Simulation summary

Task: estimate the r²SCAN+rVV10 result for a cubic Si(100)/rock-salt MgO(100) stack.
Answer: work of separation 0.656 J/m², shortest distance across 1.73 Å and interface dipole 2.03 eV